Calculated properties

| compound | system | functional | remark | result |
|---|---|---|---|---|
| C-doped AlN (P63mc, 2.78% of Al sites substituted, 1.3×10²¹ cm⁻³) | neutral dopants repeated periodically, r2SCAN lattice constants of the undoped host, site symmetry m (C$_{s}$), SOC neglected | LAK on r²SCAN geometries | not checked against measurements | calculated lowest maj.-spin in-gap IB mean energy, E − E$_{VBM}$ 0.97 eV; calculated E$_{min}$(IB, majority spin) − E$_{VBM}$ for the lowest in-gap impurity band 0.86 eV; calculated top of the lowest impurity band in the majority-spin channel in the band gap, measured from the valence band maximum 1.05 eV; filling fraction of the lowest in-gap impurity band in the majority spin channel 100 %; localization on C of the lowest majority-spin impurity band in the gap 1 %; C neighbor projection of the lowest majority-spin in-gap impurity band 70 % |
| heavily oxygen-doped AlSb (F-43m, 1.1×10²¹ dopant atoms/cm³ on 6.25% of the antimony sites) | q = 0 dopants in a periodic supercell, undoped-host r2SCAN+rVV10 lattice parameters, 3m site symmetry, scalar-relativistic | TASK on r²SCAN geometries | not checked against measurements | calculated lowest maj.-spin in-gap IB mean energy, E − E$_{VBM}$ 0.45 eV; calculated E$_{min}$(IB, majority spin) − E$_{VBM}$ for the lowest in-gap impurity band 0.24 eV; calculated top of the lowest impurity band in the majority-spin channel in the band gap, measured from the valence band maximum 0.52 eV; filling fraction of the lowest in-gap impurity band in the majority spin channel 100 %; localization on O of the lowest majority-spin impurity band in the gap 7 %; O neighbor projection of the lowest majority-spin in-gap impurity band 27 % |